{"formula": "aqueous-phase hydrolysis of the Si-O linkage by H3O⁺ in the Si(OH)3-OSiH3 cluster representing SiO2", "case": "4 additional explicit water molecules, 1 M etchant, associative mechanism", "xc": "ωB97M-V/SMD//B3LYP-D4", "remark": "this method missed its lab check; probably too high, as the hydronium must stay beside the bond", "Δ‡G at 25 °C (greatest increase from the reactants or any preceding local minimum) [kJ mol⁻¹]": 83.1, "log₁₀(k_TST/s⁻¹) per bond (25 °C, [etchant] = 1 M)": -1.8, "dilute-limit log k at 25 °C (k = second-order Eyring rate constant per bond in M⁻¹ s⁻¹)": -1.8}
{"formula": "surface obtained by adding 6.3 Cl atoms per nm² to bare Al(100)", "case": "recoil ejection of AlCl from the surface, kick along the outward normal to the group fragment of 1 Al and 1 Cl as a whole with ligands that it shared with its neighbours, which has 7 Al-Al and 1 Cl-Al bonds to the surface and whose Al lies 5.03 Å below the highest atom, 1.27 nm² cell at 0 K, one trajectory after a recoil of 4.885 eV", "xc": "r2SCAN molecular dynamics", "rise of the fragment of 1 Al and 1 Cl (at 141.13 fs) [Å]": 3.52, "rise of the fragment of 1 Al and 1 Cl (at 176.19 fs) [Å]": 4.02, "rise of the fragment of 1 Al and 1 Cl (at 213.66 fs) [Å]": 4.50, "rise of the fragment of 1 Al and 1 Cl (at 261.85 fs) [Å]": 5.03, "rise of the fragment of 1 Al and 1 Cl (at 312.49 fs) [Å]": 5.52}
{"formula": "monoclinic hafnium(IV) oxide", "sg": "No. 14", "case": "sulfur–sulfur defect pair (S_O–S_O), charge -1, spin 1/2, on the O site with 3 Hf at a mean 2.08 Å and the O site with 3 Hf at a mean 2.08 Å, about C1 symmetry, nucleus: Hf with 7 O at 2.04 to 2.28 Å, 3.35 Å from the atom with the most spin", "xc": "r2SCAN on HSE06 geometries", "Voronoi spin population of the atom [electrons]": 0.057}
{"formula": "non-crystalline Ta72Al18N10", "case": "generated by the melt-quench method, ionic motion neglected", "xc": "r2SCAN + Kubo-Greenwood on PBEsol geometries", "remark": "this method missed its lab check on glasses; a learned potential made the glass", "ρ(T → 0) [μΩ·cm]": 173}
{"formula": "In-Ga-Zn oxide (amorphous, 3:1:2 metal atomic ratio)", "case": "In atom (with a share of the trapped electrons; neighbours O at 2.08, 2.12, 2.19, 2.20 and 2.34 Å; nearest metal Ga at 3.07 Å; 2.19 Å from the defect) at an O vacancy with one H 4.4 Å away (charge -1; as H on metal; the missing O was bonded to 3 In; the metals nearest to the vacant site are In at 1.5 Å, In at 2.2 Å, Ga at 2.5 Å, In at 2.7 Å and In at 3.5 Å)", "xc": "DFT-r2SCAN", "remark": "a learned potential made the glass; it may ionize in a larger cell; metals trap two of the electrons, and in HSE06 such forms are almost never as stable as charge +1; includes a lasting rearrangement of the glass", "defect-induced increase in the s-electron population of the atom's sphere": 0.05}
{"formula": "zinc-blende indium monophosphide", "case": "vacancy–carbon defect pair (Va_P–C_P), charge +1, spin 1/2, about Cs symmetry, nucleus: P with 4 In at 2.54 to 2.59 Å, 2.54 Å from the atom with the most spin, mean of 2 alike", "xc": "r2SCAN on HSE06 geometries", "remark": "this charge is never the stable one; the isotropic part lacks core polarization", "isotropic ³¹P hyperfine coupling constant [MHz]": 28.6, "anisotropic part of the ³¹P hyperfine tensor, (A∥ − a_iso)/2 [MHz]": 9.16}
{"formula": "bare Mo(110)", "case": "ordered monolayer of the carboxylic acid C12H25NO2 (R-COOH → RCOO* + ½ H2, R = 11-aminoundecyl), 4.77 molecules per nm², 1 per cell", "xc": "optB88-vdW on rev-vdW-DF2 geometries", "remark": "this kind of calculation missed its lab check; such changes were mostly too negative; noisy by about 0.05 eV; a carboxylate has bent over, and binds through its carbon too", "work function shift ΔΦ on coating [eV]": -1.61}
{"formula": "zinc blende Al0.75Sc0.25N with P on 2.08% of the anion sites", "case": "zero external stress, random alloy modelled by one Al36Sc12PN47 SQS", "xc": "DFT (LDA)", "remark": "not checked against measurements", "E − Ewz [meV per formula unit]": 97.4}